Crystal  Symmetry  System  Method  Remark  Result
RhPd$_3$SnTe  Pmn2$_1$  -  hybrid DFT (HSE06)  -  theoretical band gap 0.00 eV
Sr$_3$MgGe$_5$O$_{14}$(10$\bar{1}$0) surface  P321  -  DFT (r2SCAN)  -  E$_{surf}$ 1.04 J/m²
Ta$_5$N$_6$(0001) surface  P6$_3$/mcm  -  DFT (r2SCAN)  -  work function φ 3.80 eV
Ba$_3$ScSb$_3$  Cmce  H$_{\mathrm{i}}$  r2SCAN+rVV10, against HSE06's band edges  -  donor CTL below the CB minimum 0.81 eV; acceptor level above the VBM 0.53 eV; min(E$_T$ − E$_V$, E$_C$ − E$_T$) for the deepest defect level 0.53 eV; formation energy of H_i⁺ at the VBM 0.64 eV
LuHfN$_2$  R$\bar{3}$m  V$_{\mathrm{N}}^{×}$  DFT (r2SCAN)  -  net magnetic moment of the vacancy supercell relative to the pristine supercell 0.00 Bohr magnetons
MgAs$_2$O$_6$(10$\bar{1}$2) surface  P$\bar{3}$1m  -  r2SCAN+rVV10  -  ionization energy 7.73 eV
LaBiIn$_2$O$_6$  Pmn2$_1$  -  evGW0  -  theoretical band gap 4.47 eV
Ca$_2$Cu$_6$Pt$_7$AuO$_{24}$  P$\bar{1}$  -  r2SCAN+U  the magnetic order is undecided  largest atomic magnetic moment 0.66 Bohr magnetons; J$_s$ 0.00 T; E(lowest non-FM order) − E(FM) -4 meV per magnetic atom
Sr$_8$CuSn$_7$O$_{24}$  P$\bar{1}$  -  r2SCANh  -  mass density 6.37 g/cc; formation energy ΔE$_{cp}$ relative to the most competing phases 50 meV atom⁻¹
Cd3TeSe2  Imm2  -  hybrid DFT (HSE06)  -  formation energy from the elements -0.69 eV/atom
SrPd$_4$O$_5$  I4/m  -  DFT (PBEsol)  -  K$_0$ 141 GPa
MgBe$_2$S$_3$  R3m  P$_{\mathrm{S}}$  the study of a defect (r2SCAN, along one configuration coordinate)  -  HR factor of the defect 15.3; acceptor-related photoluminescence bandwidth (room temperature) 0.48 eV